{"formula": "Si", "case": "complex of Au on a lattice site and the C interstitial, net spin 2 μB at charge +1 and 1 μB at charge 0", "xc": "HSE", "remark": "the same atoms are lower as another defect; the spin is unsure; such barriers missed their lab check, and real ones can be far lower", "activation barrier for capture of an electron at charge +1, Marcus model [eV]": 1.84, "non-radiative hole-capture barrier by Marcus theory, starting from charge state 0 [eV]": 0.00}
{"formula": "A-type La₂O₃", "case": "Cr dopant on a La site, net spin 1 μB at charge +2 and 2 μB at charge +1", "xc": "r²SCAN", "remark": "such barriers missed their lab check, and real ones can be far lower", "activation barrier for capture of an electron at charge +2, Marcus model [eV]": 1.05}
{"formula": "wurtzite BeO", "sg": "P6₃mc", "case": "B dopant on a Be site, net spin 0 μB at charge -1 and 1 μB at charge -2", "xc": "HSE", "remark": "it has rearranged away from the named sites; one charge is never the lowest (negative U); from an extrapolated curve; such barriers missed their lab check, and real ones can be far lower", "activation barrier for capture of an electron at charge -1, Marcus model [eV]": 0.48, "non-radiative hole-capture barrier by Marcus theory, starting from charge state -2 [eV]": 2.35}
{"formula": "MgO", "sg": "Fm-3m", "case": "Cr on Mg's site, net spin 2 μB at charge +2 and 3 μB at charge +1", "xc": "DD-r²SCAN", "remark": "the carrier changes its orbital on the way; such barriers missed their lab check, and real ones can be far lower", "non-radiative hole-capture barrier by Marcus theory, starting from charge state +1 [eV]": 0.01}
{"formula": "cubic In₂O₃", "case": "Os dopant on an In site, on the In site with 6 O neighbours at a mean 2.19 Å, net spin 2 μB at charge +3 and 3 μB at charge +2, in a metastable form at charge +2", "xc": "HSE", "remark": "such barriers missed their lab check, and real ones can be far lower", "activation barrier for capture of an electron at charge +3, Marcus model [eV]": 0.08}
{"formula": "polar orthorhombic HfO₂", "sg": "Pca2₁", "case": "W dopant on a Hf site, net spin 2 μB at charge 0 and 3 μB at charge -1", "xc": "DD-r²SCAN", "remark": "such barriers missed their lab check, and real ones can be far lower", "activation barrier for capture of an electron at charge 0, Marcus model [eV]": 0.01, "non-radiative hole-capture barrier by Marcus theory, starting from charge state -1 [eV]": 2.41}
{"formula": "4H-SiC", "sg": "P6₃mc", "case": "Cu dopant on a Si site, on the hexagonal site of Si, net spin 2 μB at charge +1 and 3 μB at charge 0", "xc": "r²SCAN", "remark": "the spin is unsure; one charge would lose its carrier to a band; from an extrapolated curve; such barriers missed their lab check, and real ones can be far lower", "non-radiative hole-capture barrier by Marcus theory, starting from charge state 0 [eV]": 0.04}
{"formula": "anatase TiO₂", "sg": "I4₁/amd", "case": "Ge dopant on a Ti site, net spin 1 μB at charge +1 and 0 μB at charge 0", "xc": "DD-r²SCAN", "remark": "from an extrapolated curve; such barriers missed their lab check, and real ones can be far lower", "activation barrier for capture of an electron at charge +1, Marcus model [eV]": 0.63}
{"formula": "diamond-cubic Ge", "sg": "Fd-3m", "case": "C on Ge's site next to N on Ge's site, net spin 0 μB at charge -1 and 1 μB at charge -2, in a metastable form at charge -1", "xc": "DD-r²SCAN", "remark": "it has rearranged away from the named sites; one charge is never the lowest (negative U); depends on the cell's size; such barriers missed their lab check, and real ones can be far lower", "activation barrier for capture of an electron at charge -1, Marcus model [eV]": 0.39}
{"formula": "wurtzite ZnO", "sg": "P63mc", "case": "P on O's site, net spin 1 μB at charge +6 and 0 μB at charge +5", "xc": "DD-r²SCAN", "remark": "it has rearranged away from the named sites; the same atoms are lower as another defect; an unsure charge correction; such barriers missed their lab check, and real ones can be far lower", "activation barrier for capture of an electron at charge +6, Marcus model [eV]": 0.57, "ΔE_b for hole capture, q = +5 (classical, from potential energy curves along the configuration coordinate) [eV]": 0.08, "non-radiative hole-capture barrier by Marcus theory, starting from charge state +5 [eV]": 0.05}
{"formula": "alpha-quartz SiO₂", "sg": "P3₂21", "case": "complex of a missing O atom and a missing O atom, net spin 0 μB at charge +2 and 1 μB at charge +1", "xc": "DD-r²SCAN", "remark": "one charge is never the lowest (negative U); an unsure charge correction; the carrier changes its orbital on the way; such barriers missed their lab check, and real ones can be far lower", "non-radiative hole-capture barrier by Marcus theory, starting from charge state +1 [eV]": 1.68}
{"formula": "rutile SnO2", "sg": "P42/mnm", "case": "Au on Sn's site, net spin 0 μB at charge +1 and 1 μB at charge 0", "xc": "HSE", "remark": "the carrier changes its orbital on the way; such barriers missed their lab check, and real ones can be far lower", "activation barrier for capture of an electron at charge +1, Marcus model [eV]": 0.01, "ΔE_b for hole capture, q = 0 (classical, from potential energy curves along the configuration coordinate) [eV]": 0.14, "non-radiative hole-capture barrier by Marcus theory, starting from charge state 0 [eV]": 0.12}
{"formula": "baddeleyite (ZrO₂)", "case": "C interstitial, net spin 1 μB at charge -3 and 0 μB at charge -4, in a metastable form at charge -3", "xc": "HISS", "remark": "one charge is never the lowest (negative U); the same atoms are lower as another defect; the host also self-traps holes; such barriers missed their lab check, and real ones can be far lower", "non-radiative hole-capture barrier by Marcus theory, starting from charge state -4 [eV]": 1.35}
{"formula": "HfZrO₄", "sg": "Pc", "case": "N interstitial, net spin 1 μB at charge 0 and 0 μB at charge -1", "xc": "HSE", "remark": "other motions may carry the capture; one vibration describes it poorly; such barriers missed their lab check, and real ones can be far lower", "activation barrier for capture of an electron at charge 0, Marcus model [eV]": 0.22}
{"formula": "β-Ga₂O₃", "sg": "C2/m", "case": "Co dopant on a Ga site, on the Ga site with 6 O neighbours at a mean 2.00 Å, net spin 2 μB at charge 0 and 3 μB at charge -1, in a metastable form at charge 0", "xc": "HSE", "remark": "a lower electronic state was found; the host also self-traps holes; such barriers missed their lab check, and real ones can be far lower", "non-radiative hole-capture barrier by Marcus theory, starting from charge state -1 [eV]": 0.20}
{"formula": "α-Al₂O₃", "sg": "R-3c", "case": "W dopant on an Al site, net spin 0 μB at charge -3 and 1 μB at charge -4", "xc": "r²SCAN", "remark": "one charge is never the lowest (negative U); a lower electronic state was found; an unsure charge correction; one vibration describes it poorly; a lower state was found; from an extrapolated curve; such barriers missed their lab check, and real ones can be far lower", "activation barrier for capture of an electron at charge -3, Marcus model [eV]": 0.36}
{"formula": "cubic Y₂O₃", "sg": "Ia-3", "case": "Zn dopant on an Y site, on the Y site with 6 O neighbours at a mean 2.28 Å, net spin 1 μB at charge 0 and 0 μB at charge -1", "xc": "DD-r²SCAN", "remark": "the same atoms are lower as another defect; the host also self-traps holes; such barriers missed their lab check, and real ones can be far lower", "non-radiative hole-capture barrier by Marcus theory, starting from charge state -1 [eV]": 0.06}
{"formula": "GaP", "case": "Pt dopant on a Ga site, net spin 0 μB at charge -1 and 1 μB at charge -2", "xc": "r²SCAN", "remark": "the spin is unsure; a lower electronic state was found; other motions may carry the capture; the carrier changes its orbital on the way; such barriers missed their lab check, and real ones can be far lower", "non-radiative hole-capture barrier by Marcus theory, starting from charge state -2 [eV]": 1.16}
{"formula": "GaSb", "case": "vanadium dopant on a Ga site, net spin 2 μB at charge 0 and 3 μB at charge -1", "xc": "HSE", "remark": "such barriers missed their lab check, and real ones can be far lower", "activation barrier for capture of an electron at charge 0, Marcus model [eV]": 0.03, "ΔE_b for hole capture, q = -1 (classical, from potential energy curves along the configuration coordinate) [eV]": 0.30, "non-radiative hole-capture barrier by Marcus theory, starting from charge state -1 [eV]": 0.27}
{"formula": "rhombohedral LaAlO₃", "sg": "R-3c", "case": "Bi dopant on an Al site, net spin 0 μB at charge +2 and 1 μB at charge +1", "xc": "r²SCAN", "remark": "one charge is never the lowest (negative U); such barriers missed their lab check, and real ones can be far lower", "activation barrier for capture of an electron at charge +2, Marcus model [eV]": 0.15, "ΔE_b for hole capture, q = +1 (classical, from potential energy curves along the configuration coordinate) [eV]": 0.34, "non-radiative hole-capture barrier by Marcus theory, starting from charge state +1 [eV]": 0.21}
{"formula": "tetragonal SrTiO₃", "sg": "I4/mcm", "case": "Cd dopant on a Ti site, net spin 1 μB at charge -1 and 0 μB at charge -2", "xc": "HSE", "remark": "one charge is never the lowest (negative U); depends on the cell's size; may include a distortion of the host itself; from an extrapolated curve; such barriers missed their lab check, and real ones can be far lower", "activation barrier for capture of an electron at charge -1, Marcus model [eV]": 0.40, "ΔE_b for hole capture, q = -2 (classical, from potential energy curves along the configuration coordinate) [eV]": 0.15, "non-radiative hole-capture barrier by Marcus theory, starting from charge state -2 [eV]": 0.16}
{"formula": "HfSiO4", "sg": "I41/amd", "case": "Ge on Hf's site, net spin 0 μB at charge 0 and 1 μB at charge -1", "xc": "HISS", "remark": "one charge is never the lowest (negative U); such barriers missed their lab check, and real ones can be far lower", "activation barrier for capture of an electron at charge 0, Marcus model [eV]": 0.35, "ΔE_b for hole capture, q = -1 (classical, from potential energy curves along the configuration coordinate) [eV]": 2.37, "non-radiative hole-capture barrier by Marcus theory, starting from charge state -1 [eV]": 1.13}
{"formula": "AlN", "case": "complex of a Si dopant on an Al site and a missing Al atom, net spin 3 μB at charge +1 and 2 μB at charge 0", "xc": "HISS", "remark": "the spin is unsure; such barriers missed their lab check, and real ones can be far lower", "non-radiative hole-capture barrier by Marcus theory, starting from charge state 0 [eV]": 0.34}
{"formula": "ZnSe", "case": "Se-on-Zn antisite defect, net spin 0 μB at charge +2 and 1 μB at charge +1", "xc": "HSE", "remark": "the carrier changes its orbital on the way; such barriers missed their lab check, and real ones can be far lower", "activation barrier for capture of an electron at charge +2, Marcus model [eV]": 0.57, "ΔE_b for hole capture, q = +1 (classical, from potential energy curves along the configuration coordinate) [eV]": 0.11, "non-radiative hole-capture barrier by Marcus theory, starting from charge state +1 [eV]": 0.11}